Calculated properties

Calculations on orthorhombic Cs2Pt3S4 [No. 69] with PET-MAD-S 1.6 (machine-learned potential) yield a bulk modulus B_0 of 27 GPa.
In experiments on SnTe (Fm-3m), the bulk modulus is 43.5 GPa (cubic, 300 K). Calculations on rock-salt SnTe with SevenNet-l3i5 (machine-learned potential) yield a bulk modulus B_0 of 39 GPa.